Computed values

TASK predicts that H interstitial near the SiO2–Si(110) interface (host a-SiO2, depth from interface 1: 1.3 Å, bonded neighbors: 2 Si at q = +1, 1 Si at q = -1) (remark: one site in one model; a metastable level in HSE06; its rebonding leaves an atom further out short of a bond; its depth differs with its charge; the same calculation in HSE06 missed its lab check) has a thermodynamic charge-state transition energy (+1/0) from the top of the silicon valence band of 0.59 eV.
HISS gives P replacing one Si atom near the interface of the HfSiO4/Si(001) stack after H addition (3.2 Å deep in Si, interface 1, top HfSiO4/Si(001) interface) (remark: one site in one model; a metastable level in HSE06; its depth differs with its charge; the same calculation in HSE06 missed its lab check) a thermodynamic charge-state transition energy (+1/0) from the top of the silicon valence band of 0.36 eV.
DFT-HSE06 gives H interstitial near the Si2N2O–Si(001) interface (0.1 Å inside a-Si2N2O from interface 2, coordinated by 1 N (q = +1) or 1 Si (q = -1)) (remark: one site in one model; one charge is only metastable; its depth differs with its charge; this method missed its lab check) a thermodynamic charge-state transition energy (+1/0) from the top of the silicon valence band of 1.48 eV, a depth of the (+1/0) transition level below the Si conduction band edge of -0.36 eV, a thermodynamic transition level ε(+1/0) relative to the valence band maximum of amorphous Si2N2O of 3.26 eV and an EC − Et (+1/0, a-Si2N2O) of 1.75 eV.
HISS gives O interstitial near the HfO2–Si(001) interface (6.5 Å into the amorphous HfO2 from interface 1, the upper (001) face of Si against HfO2, bonded to 3 Hf + 1 O at charge 0, bonded to 3 Hf at charge -2) (remark: one site in one model; one charge is only metastable; includes a wider rearrangement of the stack; its depth differs with its charge; the same calculation in HSE06 missed its lab check) a thermodynamic charge-state transition energy (0/-2) from the top of the silicon valence band of -0.82 eV.